## ordered Hf0.5Zr0.5O2 (Pc, #7), C–H complex (C_O–H_i), O site, CN = 2 Hf + 1 Zr, ⟨d⟩ = 2.11 Å, M = 1 μB (q = 0) and 0 μB (q = -1), metastable geometry for q = -1
HSE06 results
remark: one charge is never the lowest (negative U); such barriers missed their lab check, and real ones can be far lower
electron capture barrier Eb (classical, CCD, initial charge state q = 0): 0.88 eV
Marcus barrier height for electron trapping at the defect with charge 0: 0.65 eV

## gallium arsenide, Pd-for-Ga substitution (Pd_Ga), total magnetic moment 3 μB for q = 0 and 2 μB for q = -1
DD-r2SCAN results
remark: the spin is unsure; from an extrapolated curve; such barriers missed their lab check, and real ones can be far lower
electron capture barrier Eb (classical, CCD, initial charge state q = 0): 0.67 eV
classical hole capture barrier at charge -1 from the configuration coordinate diagram: 0.47 eV

## rutile titanium dioxide, Fe-for-Ti substitution (Fe_Ti), total magnetic moment 5 μB for q = -1 and 4 μB for q = -2
DD-r2SCAN results
remark: depends on the cell's size; from an extrapolated curve; such barriers missed their lab check, and real ones can be far lower
electron capture barrier Eb (classical, CCD, initial charge state q = -1): 0.00 eV
Marcus barrier height for electron trapping at the defect with charge -1: 0.00 eV

## rutile SnO2 (P42/mnm), Mo on Sn's site, net spin 1 μB at charge +1 and 2 μB at charge 0
DD-r2SCAN results
remark: such barriers missed their lab check, and real ones can be far lower
electron capture barrier Eb (classical, CCD, initial charge state q = +1): 0.00 eV
Marcus barrier height for electron trapping at the defect with charge +1: 0.00 eV
classical hole capture barrier at charge 0 from the configuration coordinate diagram: 1.27 eV
ΔEb for h⁺ capture (Marcus), initial charge state 0: 1.25 eV